Calculated properties

| crystal | symmetry | system | method | E(ε) − E(0) [meV atom⁻¹] | avg. in-plane stress (+ = tension) [GPa] |
|---|---|---|---|---|---|
| CsAuF$_{6}$ | R$\bar{3}$m | +0.5% biaxial strain in the (0001) plane | PBEsol+D3(BJ) | -0.111 | 0.224 |
| BaCu$_{2}$GeS$_{3}$Se | P1 | +1% biaxial strain in the (100) plane | r2SCAN | 1.194 | 0.825 |